DFT results

PET-OMat-S (machine-learned potential) run on tetragonal Pd₂Fe₂Sc₃Zr (space group I4mm, tetragonal) finished: K0 = 114 GPa
PET-MAD-S 1.6+D3(BJ) (machine-learned potential) run on ScClBr2 (space group C2/m) finished: K0 = 14 GPa